DFT results

Q: What does SCAN give for the (11-20) ZrSiC2 surface (R3m) (thickness t = 9.9 Å)?
A: The theoretical direct gap E_g,dir is 1.086 eV.

Task: estimate the PBE+D3(BJ) result for the point defect As_S (next to 2 Nb and 1 W) in VW2NbS8 (Pmm2) (x_As = 12.5%) (remark: doubtful).
Answer: largest on-site spin moment 0.001 μ_B